Simulation summary

crystal & space group & theory & modulus of elasticity in shear [GPa] & E [GPa] \\
\hline
ZnSe2O5 & Pbcn, orthorhombic & r2SCAN+rVV10 & 33 & 86 \\
magnesium beryllium nitride Mg7Be16N15 & C2/m, monoclinic & r2SCAN & 165 & 385 \\
cesium copper niobium telluride Cs2CuNbTe4 & C2, monoclinic & r2SCAN & 6 & 15 \\
ZnTcO3F3 & P21 & r2SCAN+rVV10 & 31 & 74 \\
Lu3Mg2GaHf2O12 & I41/acd, tetragonal & r2SCAN & 79 & 203 \\
Li3SbO4 & P2/c & r2SCAN & 64 & 158 \\
Ca2NiRu2 & R-3m & PBEsol & 22 & 58 \\
BaHf2N3 & P63/mmc & r2SCAN & 115 & 286 \\